Simulation summary

La2OSe2 in Cmc21, (100) surface, 8.3 Å film by vdW-DF3-opt2 → EA 2.8 eV
Cl4NV in P-1, silicon on the nitrogen site (Si_N), 1 in 6 by rVV10 → net μ_spin per cell 3 μB
C2Ga2MnV3 in P3m1, nickel on the manganese site (Ni_Mn), 1 in 4 by PBEsol → density of states N(E) averaged over approximately E_F ± 0.4 eV 0.641 states/eV per atom, spin polarization near the Fermi level 4.45 %, net μ_spin per cell 3.553 μB, largest local magnetic moment (spin contribution) 1.054 μB
(010)-oriented ordered InP0.5As0.5 surface in Pmc21, 14.6 Å film by optB86b-vdW → VBM depth below vacuum 5.0 eV
Fe4Pd5 in I4/mmm by r2SCAN (remark: without LO-TO splitting) → highest Γ-point phonon frequency 232 cm⁻¹
(001)-oriented Cl3TlZn surface in C2/m, 4.9 Å film by PBEsol → VBM depth below vacuum 7.0 eV
(11-20)-oriented CoCuNi2 surface in R-3m, 3.7 Å film by BEEF-vdW → density of states N(E) averaged over approximately E_F ± 0.2 eV 1.320 states/eV per atom, spin polarization near the Fermi level -75.60 %, largest local magnetic moment (spin contribution) 1.931 μB
AgF6Hg in P-1, neutral fluorine self-interstitial (F_i), 32-atom cell by r2SCAN → displacement d_max of the most displaced host atom 1.883 angstrom
GaO4ScZn in Imma, magnesium on the gallium site (Mg_Ga), 1 in 4 by PET-OMat-S (machine-learned potential) → substitution energy E_sub -0.1 eV
(100)-oriented CuHfTi surface in P4/nmm, 7.6 Å film by r2SCAN+D3(BJ)-ATM → E_vac − E_F 3.5 eV
NbSnTi2 in Cmcm by PET-OMat-S (machine-learned potential) → average volume per atom 18 Å^3/atom
Pt12TaY3 in P4/mmm, neutral vacant platinum site (Va_Pt) (site 2 of 5), 32-atom cell by r2SCAN+D3(BJ)-ATM → density of states N(E) averaged over approximately E_F ± 0.4 eV 0.455 states/eV per atom
(001)-oriented ordered Ba0.75Sr0.25 surface in Cmcm, 3.4 Å film by r2SCAN → average nearest-neighbor distance ⟨d_NN⟩ 4.325 angstrom, film thickness measured between the outermost atomic centers 0.000 angstrom, minimum interatomic distance 4.325 angstrom
(11-20)-oriented CGe3Si4 surface in P3m1, 5.5 Å film by rev-vdW-DF2 (remark: doubtful: it includes the strain energy of another functional's geometry) → specific surface energy 0.8 J m-2
As4Ga6InP3 in R3m, germanium on the gallium site (Ge_Ga) (site 1 of 6), 1 in 18 by BEEF-vdW (remark: doubtful: it includes the strain energy of another functional's geometry) → substitution energy E_sub 1.4 eV
Hg2Yb in P6/mmm by r2SCAN (remark: doubtful: the average over energy may be far from the value at the Fermi level itself, and can even change the other way) → density of states N(E) averaged over approximately E_F ± 0.4 eV 3.811 states/eV per atom
(110)-oriented Ca2InPd surface in P4/mmm, 9.9 Å film by HSE06 → calculated band gap 0.0 eV
Fe4RhZr5 in P4/mmm by PBEsol → density of states N(E) averaged over approximately E_F ± 0.2 eV 0.647 states/eV per atom, spin polarization near the Fermi level 36.80 %, largest local magnetic moment (spin contribution) 0.682 μB
ordered Sn0.3125Ge0.4375Si0.25 in P3m1, lead on the tin site (Pb_Sn) (next to 3 Si and 1 Sn), 1 in 15 by HSE06 → substitution energy E_sub 0.6 eV
BaSrTe2 in R3m by PET-MAD-S 1.6 (machine-learned potential) → G_H 17.40 GPa, isotropic Young's modulus in the Voigt–Reuss–Hill (VRH) scheme 44.27 GPa, second-order elastic constant C11 50.19 GPa, second-order elastic constant C12 21.51 GPa, second-order elastic constant C13 20.92 GPa, second-order elastic constant C33 66.84 GPa
Al5SrZn2 in Immm by r2SCAN (remark: doubtful) → density of states N(E) averaged over approximately E_F ± 0.4 eV 0.252 states/eV per atom
Cu2ZnSnSe4 in I-42m, Ca substituting for Sn, 1 in 4 by PBEsol → calculated E_gap (HOMO-LUMO) 0.000 eV
ordered Cd0.6Hg0.4Se0.4Te0.6 in Cm by PET-MAD-S 1.6 (machine-learned potential) → E_f -0.5 eV atom⁻¹
(010)-oriented KNaPdS2 surface in Cmc21, 11.0 Å film by PET-OMat-S (machine-learned potential) → specific surface energy 0.5 J m-2